{"compound": "a-SiO2 terminated by OH at an areal density of 4.1 nm⁻²", "system": "band of the O-H stretch of hydrogen-bonded OH bonded to Si (one mode per cell) at the reacting site after the step O-H* + O-SiH3* → (O)2SiH2* + H2 (earlier: SiH3(NiPr2) binds at O-H and loses NiPr2 as HNiPr2), slab model with a cell area of 1.5 nm²", "method": "rev-vdW-DF2", "remark": "one small patch, and a learned potential made the glass; the product may have lower forms", "average length of the stretching bonds [Å]": 0.979}
{"compound": "H/Si(111) (H-capped everywhere but the reacting site)", "system": "band of the Si-H stretch of SiH bonded to three Si (one mode per cell) at the reacting site after the step PH3(g) → PH2* + H* (at two neighbouring top atoms (bare Si and bare Si)), slab model with a cell area of 1.2 nm²", "method": "rev-vdW-DF2", "remark": "the product may have lower forms", "average length of the stretching bonds [Å]": 1.508}
{"compound": "hydroxylated monoclinic HfO2(-111) slab carrying 2.3 bridging and 2.3 terminal OH groups per square nanometer", "system": "band of the Hf-Cl stretch of Cl bonded to Hf (one mode per cell) at the reacting site after the step (O)2HfCl2* + H2O → (O)2HfCl(OH)* + HCl (earlier: HfCl4 binds at O-H and loses Cl as HCl, then the grafted group loses Cl as HCl to another O-H), slab model with a cell area of 1.3 nm²", "method": "PBEsol", "remark": "the product may have lower forms", "average length of the stretching bonds [Å]": 2.353}
{"compound": "β-Si3N4(0001) covered with NH2 (6.0 nm⁻²) and NH (6.0 nm⁻²)", "system": "band of the symmetric N-H stretch of weakly hydrogen-bonded NH2 bonded to Si (5 modes per cell) at the reacting site before the step N-H* + Hf(NEtMe)4 → N-Hf(NEtMe)3* + HNEtMe, slab model with a cell area of 1.5 nm²", "method": "rev-vdW-DF2", "average length of the stretching bonds [Å]": 1.021}